{"formula": "rhombohedral Hg₂Mg₃S₄Se", "sg": "#160", "xc": "HSE06 hybrid DFT", "remark": "doubtful: it includes the strain energy of another functional's geometry", "formation energy from the elements [eV/atom]": -1.00}
{"formula": "rhombohedral CB₄Cl₆O", "sg": "#160", "case": "P = 3 GPa", "xc": "HSE06+D3(BJ)", "remark": "without LO-TO splitting", "maximum zone-center phonon frequency (no LO-TO splitting) [1/cm]": 2279}
{"formula": "ferroelectric LN", "sg": "#161", "case": "+1% (11-20) biaxial strain", "xc": "HSE06 hybrid DFT", "calculated band-gap energy [eV]": 5.09, "experimental value": "unstrained LiNbO3 (R3c): optical gap 3.7 eV (single crystal)"}
{"formula": "Zr3Ga", "sg": "Pm-3m", "xc": "MS2", "DOS near EF (about ±0.2 eV) [states/eV per atom]": 0.711, "Fermi-surface average of vF [10⁵ m/s]": 3.602}